First-principles data

With r2SCAN, we obtain for a recoiling Al atom in AlAs (space group F-43m) (bonded to 4 As, 144-atom cell at 0 K, kicked about 3° off [111], 3° from pointing at a bonded neighbour, on a line that passes 0.1 Å from the As atom 2.5 Å ahead, one trajectory after a recoil of 24.8 eV) (remark: not checked against measurements) a potential energy over the perfect crystal's (at the trajectory's highest frame) of 20.17 eV.
With r2SCAN molecular dynamics, we obtain for a recoiling O atom in HfO<sub>2</sub> (baddeleyite-type monoclinic phase with a < b < c and β = 99°, 192-atom cell, T = 0 K, one run, primary knock-on atom bonded to 4 Hf, launched with 42.8 eV at ~3° off [100] and 61° from head-on with a bonded neighbour, aimed to miss the O atom 2.8 Å ahead by 1.1 Å) a potential energy over the perfect crystal's (at 27.44 fs) of 19.48 eV, a potential energy over the perfect crystal's (at 41.25 fs) of 20.82 eV, a potential energy over the perfect crystal's (at 62.71 fs) of 25.57 eV, a potential energy over the perfect crystal's (at 93.6 fs) of 28.70 eV, a potential energy over the perfect crystal's (at 140.85 fs) of 24.10 eV and a potential energy over the perfect crystal's (at 208.33 fs) of 19.86 eV.
With RPBE on r2SCAN geometries, we obtain for a recoiling W atom in WSe<sub>2</sub> (2H polytype (6 Se neighbours), 150-atom box at 0 K on the r2SCAN+rVV10 lattice, knock-on velocity parallel to [-1 0.5 0.5 0.29], 24° from head-on at a bonded neighbour, clearing the Se atom 2.3 Å ahead by 1.0 Å, single 35.7 eV knock-on run) (remark: not checked against measurements) a potential energy over the perfect crystal's (at the trajectory's highest frame) of 26.18 eV.
With RPBE on r2SCAN geometries, we obtain for a recoiling Si atom in hexagonal SiC (space group P6<sub>3</sub>mc, #186) (4H polytype, struck atom on one of the polytype's inequivalent sites, 4-fold coordinated by C, 192 atoms in the cell, 0 K, knock-on direction roughly 3° from [11-20], 37° away from a bond, line passing 0.2 Å from the Si atom 3.1 Å ahead, single 56.3 eV recoil trajectory) (remark: not checked against measurements) a potential energy over the perfect crystal's (at the trajectory's highest frame) of 42.36 eV.
With PBEsol on r2SCAN geometries, we obtain for a recoiling As atom in ordered In<sub>0.5</sub>Ga<sub>0.5</sub>As (zinc blende with CuAu ordering, recoil atom bonded to 2 Ga and 2 In, 144-atom cell, T = 0 K, recoil about 3° off [1-1-1], 66° away from the closest nearest-neighbour bond direction, passing 2.3 Å from the As atom 3.7 Å ahead, one MD trajectory, recoil energy 10.9 eV) (remark: not checked against measurements) a potential energy over the perfect crystal's (at the trajectory's highest frame) of 8.00 eV.
Calculations on a recoiling Sb atom in Sb<sub>2</sub>Te<sub>3</sub> (quintuple-layer tetradymite, 6 bonded Te, 140 atoms at 0 K with the r2SCAN+rVV10 lattice, PKA direction roughly 3° from [000-1], 49° from pointing at a bonded neighbour, its line passing 2.3 Å from the Sb atom 4.0 Å ahead, a single 5.76 eV recoil event) with RPBE on r2SCAN geometries (remark: not checked against measurements) yield a potential energy over the perfect crystal's (at the trajectory's highest frame) of 4.69 eV.
Calculations on a recoiling N atom in Si<sub>2</sub>N<sub>2</sub>O (Si2N2O-type structure (a > b > c), 3 Si neighbours, 200 atoms, 0 K, knock-on launched ≈3° from [001], 63° off the nearest bonded-neighbour direction, 0.2 Å impact parameter with the N atom 4.8 Å ahead, single 61.6 eV recoil) with r2SCAN molecular dynamics yield a potential energy over the perfect crystal's (at 293.65 fs) of 32.17 eV and a potential energy over the perfect crystal's (at 437.34 fs) of 23.66 eV.
Calculations on a recoiling Al atom in AlF3 (α-AlF3 structure, bonded to 6 F, 176-atom cell at 0 K, kicked along [-0.28 1 -0.72 -0.28], 24° from pointing at a bonded neighbour, on a line that passes 0.8 Å from the F atom 1.6 Å ahead, one trajectory after a recoil of 74 eV) with r2SCAN (remark: not checked against measurements) yield a potential energy over the perfect crystal's (at the trajectory's highest frame) of 47.14 eV.
Calculations on a recoiling Ga atom in hexagonal GaN (space group P6<sub>3</sub>mc, #186) (wurtzite (B4), 4-fold coordinated by N, 192-atom box at 0 K, initial momentum tilted about 3° from [0001] and 3° from the bond vector toward a neighbor, with the N atom 1.9 Å ahead lying 0.1 Å off the recoil axis, one simulation with 42.8 eV transferred to the struck atom) with PBEsol on r2SCAN geometries (remark: not checked against measurements) yield a potential energy over the perfect crystal's (at the trajectory's highest frame) of 30.86 eV.
Calculations on a recoiling Sb atom in GaSb (space group F-43m) (bonded to 4 Ga, 144-atom cell at 0 K, kicked about 3° off [110], 33° from pointing at a bonded neighbour, on a line that passes 0.2 Å from the Sb atom 4.3 Å ahead, one trajectory after a recoil of 15.7 eV) with PBEsol on r2SCAN geometries (remark: not checked against measurements) yield a potential energy over the perfect crystal's (at the trajectory's highest frame) of 10.68 eV.
With HSE06 on r2SCAN geometries, we obtain for a recoiling W atom in WS<sub>2</sub> (2H polytype (6 S neighbours), 150-atom box at 0 K on the r2SCAN+rVV10 lattice, knock-on velocity parallel to [-0.32 1 -0.68 -0.47], 16° from head-on at a bonded neighbour, clearing the S atom 2.3 Å ahead by 0.7 Å, single 18.8 eV knock-on run) (remark: not checked against measurements) a potential energy over the perfect crystal's (at the trajectory's highest frame) of 16.43 eV.
Calculations on a recoiling O atom in InGaZnO<sub>4</sub> (layered, Ga/Zn-ordered structure, axes b < a < c, bonded to 3 In and 1 Zn, 182-atom cell at 0 K, kicked about 3° off [001], 60° from pointing at a bonded neighbour, on a line that passes 1.7 Å from the Zn atom 4.1 Å ahead, one trajectory after a recoil of 14.3 eV) with r2SCAN molecular dynamics (remark: may be off, as a trajectory didn't conserve energy well) yield a potential energy over the perfect crystal's (at 27.4 fs) of 9.10 eV, a potential energy over the perfect crystal's (at 42.39 fs) of 11.04 eV, a potential energy over the perfect crystal's (at 63.83 fs) of 9.18 eV, a potential energy over the perfect crystal's (at 92.93 fs) of 9.73 eV, a potential energy over the perfect crystal's (at 141.68 fs) of 10.44 eV and a potential energy over the perfect crystal's (at 209.18 fs) of 9.64 eV.
With HSE06 on r2SCAN geometries, we obtain for a recoiling Ga atom in GaP (space group F-43m) (bonded to 4 P, 144-atom cell at 0 K, kicked about 3° off [100], 53° from pointing at a bonded neighbour, on a line that passes 1.8 Å from the P atom 4.2 Å ahead, one trajectory after a recoil of 18.8 eV) (remark: not checked against measurements) a potential energy over the perfect crystal's (at the trajectory's highest frame) of 14.20 eV.
Calculations on a recoiling S atom in MoS<sub>2</sub> (2H polytype, 3 Mo bonds, 150-atom cell, 0 K, lattice relaxed with r2SCAN+rVV10, recoil direction [0.8 -1 0.2 -0.14], 60° from a bond, straight path passing 1.4 Å from the S atom 2.8 Å ahead, single trajectory, initial kinetic energy 13.1 eV) with RPBE on r2SCAN geometries (remark: not checked against measurements) yield a potential energy over the perfect crystal's (at the trajectory's highest frame) of 9.99 eV.